{"formula": "La2CeYTi2O10", "sg": "No. 6", "xc": "r²SCAN", "formation energy with respect to competing phases [meV atom⁻¹]": 18, "crystal binding energy relative to isolated atoms [eV per atom]": 7.03}
{"formula": "Ba4Sn3O10", "sg": "No. 64", "xc": "r²SCAN", "shear elastic modulus [GPa]": 38, "elastic modulus [GPa]": 100}
{"formula": "RbNi12CuZn9Sb2", "sg": "No. 99", "xc": "r²SCAN", "bulk elastic modulus [GPa]": 88}
{"formula": "Ni6NbMo2SbO17", "sg": "No. 146", "xc": "r2SCAN+U+rVV10", "remark": "the magnetic order is undecided", "net magnetization [μB/atom]": 0.15}
{"formula": "Li3AlSb2", "sg": "No. 64", "xc": "r2SCAN+rVV10", "D_calc [g/cm3]": 3.60, "formation energy with respect to competing phases [meV atom⁻¹]": -23, "crystal binding energy relative to isolated atoms [eV per atom]": 2.95}
{"formula": "CaIr2SiAs", "sg": "No. 129", "xc": "r²SCAN", "D_calc [g/cm3]": 10.10, "formation energy with respect to competing phases [meV atom⁻¹]": 90, "crystal binding energy relative to isolated atoms [eV per atom]": 5.59, "electronic density of states at the Fermi level N(EF) [per eV per atom]": 0.46}
{"formula": "SnMoAs22Te12Se24", "sg": "No. 1", "xc": "r2SCAN+rVV10", "shear elastic modulus [GPa]": 18, "elastic modulus [GPa]": 45}
{"formula": "monoclinic CuNb2O6", "sg": "P21/c", "xc": "r²SCAN", "net magnetization [μB/atom]": 0.00}
{"formula": "MoOsAlSi2", "sg": "No. 107", "xc": "r²SCAN", "D_calc [g/cm3]": 9.06, "crystal binding energy relative to isolated atoms [eV per atom]": 5.74, "electronic density of states at the Fermi level N(EF) [per eV per atom]": 0.408}
{"formula": "Al2AsP", "sg": "P3m1", "xc": "r²SCAN", "net magnetization [μB/atom]": 0.00}
{"formula": "BeSnP2", "sg": "I-42d", "case": "(213) surface", "xc": "r²SCAN", "remark": "may be polar", "specific surface energy [J m-2]": 1.09}
{"formula": "Li3CuHgZnSnSiS8", "sg": "No. 3", "xc": "r²SCAN", "bulk elastic modulus [GPa]": 51}
{"formula": "ordered CdSe0.75S0.25", "sg": "No. 121", "xc": "r²SCAN", "D_calc [g/cm3]": 5.34, "formation energy with respect to competing phases [meV atom⁻¹]": 4, "crystal binding energy relative to isolated atoms [eV per atom]": 2.62}
{"formula": "Na3C7H2", "sg": "No. 150", "xc": "HSE", "calculated band gap [eV]": 0.00}
{"formula": "(011) CaMg2Pt surface", "sg": "No. 62", "xc": "r²SCAN", "specific surface energy [J m-2]": 0.82}
{"formula": "NaAgMgSiO4", "sg": "No. 7", "xc": "r2SCAN+rVV10", "D_calc [g/cm3]": 4.07, "formation energy with respect to competing phases [meV atom⁻¹]": 34, "crystal binding energy relative to isolated atoms [eV per atom]": 5.12}
{"formula": "V13S24", "sg": "No. 148", "xc": "r²SCAN", "net magnetization [μB/atom]": 0.46}
{"formula": "LiBe2BO4", "sg": "No. 31", "xc": "HSE", "calculated band gap [eV]": 9.77}
{"formula": "ordered In0.75Al0.25N", "sg": "No. 8", "xc": "HSE", "calculated direct band gap [eV]": 1.47, "calculated band gap including spin-orbit coupling [eV]": 1.47, "D_calc [g/cm3]": 6.31, "formation energy with respect to competing phases [meV atom⁻¹]": 126}
{"formula": "Sc5Ru3", "sg": "No. 193", "xc": "r²SCAN", "D_calc [g/cm3]": 5.82, "formation energy with respect to competing phases [meV atom⁻¹]": 93, "crystal binding energy relative to isolated atoms [eV per atom]": 5.33, "electronic density of states at the Fermi level N(EF) [per eV per atom]": 0.67}
{"formula": "LuNi3B2", "sg": "No. 65", "xc": "r²SCAN", "enthalpy of formation [eV per atom]": -0.52}
{"formula": "Au", "sg": "R-3", "xc": "r2SCAN+rVV10", "bulk elastic modulus [GPa]": 144, "measured": "Au (Fm-3m): bulk modulus = 172 GPa (298 K, adiabatic, polycrystalline average)"}
{"formula": "Li2MnTiO4", "sg": "Imma", "xc": "r2SCAN+U", "cell volume per atom [Å³ per atom]": 9.6}
{"formula": "RuSi2O6", "sg": "P42/mnm", "case": "neutral O vacancy, O-rich", "xc": "r²SCAN", "formation enthalpy [eV]": 4.58}
{"formula": "Sn2TeI2", "sg": "No. 166", "xc": "rev-vdW-DF2", "cell volume per atom [Å³ per atom]": 37.4}
{"formula": "CsPb26Se26Br", "sg": "No. 225", "xc": "r²SCAN", "shear elastic modulus [GPa]": 25, "elastic modulus [GPa]": 63}
{"formula": "Ag23S8Br8Cl", "sg": "Pm", "case": "(210) surface", "xc": "r²SCAN", "remark": "perhaps lowered by a distortion", "specific surface energy [J m-2]": 0.22}
{"formula": "Ca5YWO5NF6", "sg": "No. 1", "xc": "r2SCAN+rVV10", "cell volume per atom [Å³ per atom]": 13.7}
{"formula": "(111) BaPd6O8 surface", "sg": "No. 225", "case": "slab: large", "xc": "the study of adsorption in BEEF-vdW (on RPBE's structures)", "σ(E_ads) of OH from the BEEF-vdW ensemble [eV]": 0.19, "σ(E_ads) of OOH from the BEEF-vdW ensemble [eV]": 0.42, "spread of the binding energy difference between adsorbed OH and OOH across the BEEF-vdW ensemble [eV]": 0.24}
{"formula": "Hg3Zn3Se4S2", "sg": "No. 115", "xc": "r2SCAN+rVV10", "D_calc [g/cm3]": 6.70, "formation energy with respect to competing phases [meV atom⁻¹]": 47, "crystal binding energy relative to isolated atoms [eV per atom]": 2.56}
{"formula": "Ag2Hg2SiSe3S2", "sg": "No. 4", "xc": "r²SCAN", "D_calc [g/cm3]": 6.29, "formation energy with respect to competing phases [meV atom⁻¹]": 32, "crystal binding energy relative to isolated atoms [eV per atom]": 2.83}
{"formula": "NiIrAs2Se2", "sg": "P21", "xc": "r²SCAN", "D_calc [g/cm3]": 8.93, "formation energy with respect to competing phases [meV atom⁻¹]": 40, "crystal binding energy relative to isolated atoms [eV per atom]": 4.18, "electronic density of states at the Fermi level N(EF) [per eV per atom]": 0.47}